Calculated properties

When the (112̄0) surface plane of trigonal BaLaPd₂Sb₂ (space group P3̄m1) (film thickness 4.6 Å) is calculated with PBEsol, the work function is 4.12 eV. We ran revTPSS on a Zn substitutional on Mg (Zn_Mg) in cubic MgCu₅ (space group F4̄3m) (sublattice concentration 1/4) (remark: doubtful: it includes the strain energy of another functional's geometry) and found that its substitution energy is 0.56 eV. When the (110) surface plane of tetragonal Ti₂FeCoSb₂ (space group I4̄2d) (film thickness 8.3 Å) is calculated with WC, the net moment is 0.13 μB/atom. When a (101) slab of TiBi₂ (ca. 9 Å thick, outermost bismuth exchanged for lead) is calculated with mBEEF, the work function is 4.07 eV. We ran HISS on the (110) surface plane of tetragonal AuAgIn (space group I4mm) (film thickness 4.5 Å) (remark: doubtful) and found that its work function is 4.24 eV. When cubic MgScRhPd (space group F4̄3m) is calculated with optB86b-vdW, the calculated band gap is 0.00 eV. We ran OFR2 on Cd substituting for Co in PtCoO2 (space group R-3m) (1 in 7) (remark: doubtful: it includes the strain energy of another functional's geometry) and found that its substitution energy is 2.92 eV. When the (101̄0) surface plane of trigonal Sc₂C (space group P3̄m1) (film thickness 8.5 Å) is calculated with WC (remark: doubtful: it includes the strain energy of another functional's geometry), the surface energy is 1.65 J/m2. When a Hf substitutional on Y (Hf_Y) in tetragonal Y₂BiO₂ (space group I4/mmm) (sublattice concentration 1/10) is calculated with MVS, the density of states within about 0.4 eV of the Fermi level is 0.126 states/eV per atom. When a Na substitutional on Pt (Na_Pt) in L12 VPt₃ (sublattice concentration 1/24) is calculated with PBEsol+DMFT, the largest lasting moment of a d shell in the paramagnet is 1.459 μB and the largest instantaneous moment of a d shell is 2.274 μB. We ran MS-B86bl on high-temperature Ru₂Ge₃ and found that its calculated widest gap near the Fermi level is 0.405 eV and its calculated gap between filled and empty levels is 0.405 eV. When it is measured, the band gap is 0.34 eV (tetragonal (high-temperature), high-temperature phase, from resistivity, resistivity vs temperature). We ran PBEsol on orthorhombic Hf₂Cu₃Ga (space group Fmmm) and found that its density of states within about 0.4 eV of the Fermi level is 0.650 states/eV per atom.